First-principles data

| compound | case | functional | remark | base-10 logarithm of the uptake rate on Cu(111) relative to SiO2 at 150 °C | base-10 logarithm of the uptake rate on Cu(111) relative to SiO2 at 250 °C | base-10 logarithm of the uptake rate on Cu(111) relative to SiO2 at 350 °C |
|---|---|---|---|---|---|---|
| pair of bare Cu(111) and, as its reference, amorphous SiO2 with 4.1 OH/nm² | initial uptake of (diisopropylamino)silane with no inhibitor, precursor pressure at the surface 10 Pa | transition-state theory on optB88-vdW//r2SCAN+rVV10 (no better than guessing on published processes) | r2SCAN+rVV10 missed its lab check on sticking probabilities; first steps on ideal surfaces, not a film's selectivity; one patch of a glass that a learned potential made; the reference surface relaxed to a lower form; the slab has a lower form; this approach missed its lab check on selectivity; uptake on Cu(111) may be too high | 0.0 | 0.0 | 0.1 |